rhombohedral RuIrSi4(11-20) in R-3m (film 6.0 angstroms in thickness) was studied in DFT-LDA (remark: doubtful: it includes the strain energy of another functional's geometry), where its surface energy γ equals 1.6 J m⁻².

Within GGA-PBEsol, a Hf substitutional on Sc in half-Heusler ScPtSb (1 out of 16) is found to have a substitutional energy of 1.4 eV.

Within MACE-MPA-0 (machine-learned potential), In substituting for Si in KAlSiO4 in P31c (1 in 6) is found to have a substitutional energy of 6.7 eV.

Within rev-vdW-DF2, an ultrathin sheet of rhombohedral GeBiSbTe4 in R3m (number of layers: 1) (remark: doubtful) is found to have an EA of 5.0 eV.

rock-salt YBi in Fm-3m was studied in r²SCAN+SOC, where its electronic density of states near the Fermi level (within about 0.4 eV) equals 0.146 states/eV per atom.

Ag substituting for Au in NaAu2 in Fd-3m (1 in 16) was studied in GGA-PBE, where its electronic density of states near the Fermi level (within about 0.4 eV) equals 0.259 states/eV per atom.

The (100) surface of Hg2ZnSeTe2 in Imm2 (6.6 Å film) was studied in DFT-LDA, where its EA equals 4.2 eV.

Within GGA-PBE, a Zn substitutional on Ni (10-fold site) in orthorhombic PtNi3Ge2Si2 in Amm2 (1 out of 12) is found to have an a-axis length of 3.455 Å, a cell parameter along the b axis of 6.429 Å, a lattice parameter c of 9.795 Å, a mean dopant-site bond length (CN = 10) of 2.695 Å and a relative change in volume per atom of 1.717 %.